According to PBEsol, a (0 0 1)-oriented FeB-type hafnium monosilicide surface (space group Pnma, no. 62) (10.3 Å film) has a DOS within ~0.2 eV of EF of 0.600 states/eV per atom.
At the PBEsol level, AgAuCu₂La₄Se₈ (space group P2, no. 3) shows an atomic volume of 23 Å³ per atom.